NiW on an Al2O3 substrate / r²SCAN with HSE06 band edges (remark: a learned potential made the glass; doubtful) / Schottky barrier to the valence band: 4.171 eV
crystalline Re3Ni on amorphous ZrO2 with 2 O/nm² between them / r²SCAN with HSE06 band edges (remark: a learned potential made the glass; doubtful) / Schottky barrier to the valence band: 3.526 eV